{"compound": "NaLi2AgI4", "space_group": "I-42m", "system": "-4.5% uniaxial strain along [110]", "method": "r2SCAN", "lattice parameter a [Å]": 6.485, "c-axis length [Å]": 13.61, "mass density [g/cm3]": 3.789, "average nearest-neighbor distance ⟨dNN⟩ [Å]": 2.817, "shortest Na–X distance (X in the first shell) [Å]": 3.023, "longest Na–neighbour distance in the first coordination sphere [Å]": 3.025}
{"compound": "TiPtS2Se2", "space_group": "P3m1", "system": "-1% uniaxial strain along [1-100]", "method": "r2SCAN+D3(BJ)", "lattice parameter a [Å]": 3.532, "c-axis length [Å]": 11.33, "mass density [g/cm3]": 6.269, "average nearest-neighbor distance ⟨dNN⟩ [Å]": 2.442, "shortest Se–X distance (X in the first shell) [Å]": 2.467, "longest Se–neighbour distance in the first coordination sphere [Å]": 2.579}
{"compound": "ZnSiN2", "space_group": "R-3m", "method": "r2SCAN", "lattice parameter a [Å]": 2.819, "c-axis length [Å]": 14.88, "mass density [g/cm3]": 5.911, "average nearest-neighbor distance ⟨dNN⟩ [Å]": 1.984}
{"compound": "Cd3ZnTe4", "space_group": "Amm2", "system": "+3% uniaxial strain along [100]", "method": "HSE06", "lattice parameter a [Å]": 4.697, "unit-cell edge length b [Å]": 9.135, "c-axis length [Å]": 12.70, "mass density [g/cm3]": 5.565, "average nearest-neighbor distance ⟨dNN⟩ [Å]": 2.763, "shortest Te–X distance (X in the first shell) [Å]": 2.689}
{"compound": "MgZn5O6", "space_group": "P3m1", "method": "r2SCAN", "lattice parameter a [Å]": 3.243, "c-axis length [Å]": 15.56, "mass density [g/cm3]": 5.240, "average nearest-neighbor distance ⟨dNN⟩ [Å]": 1.970}
{"compound": "NaInTe2", "space_group": "P-3m1", "method": "r2SCAN", "lattice parameter a [Å]": 4.305, "c-axis length [Å]": 7.556, "mass density [g/cm3]": 5.380, "average nearest-neighbor distance ⟨dNN⟩ [Å]": 3.064}
{"compound": "LaMn2Ge2N", "space_group": "Cmmm", "method": "PBEsol", "lattice parameter a [Å]": 5.647, "unit-cell edge length b [Å]": 5.654, "c-axis length [Å]": 5.517, "mass density [g/cm3]": 7.694, "average nearest-neighbor distance ⟨dNN⟩ [Å]": 2.292, "shortest La–X distance (X in the first shell) [Å]": 2.758}
{"compound": "MgCdS2", "space_group": "P3m1", "system": "-3% uniaxial strain along [1-100]", "method": "r2SCAN", "lattice parameter a [Å]": 4.015, "c-axis length [Å]": 6.669, "mass density [g/cm3]": 3.505, "average nearest-neighbor distance ⟨dNN⟩ [Å]": 2.467, "shortest Mg–X distance (X in the first shell) [Å]": 2.446, "longest Mg–neighbour distance in the first coordination sphere [Å]": 2.464}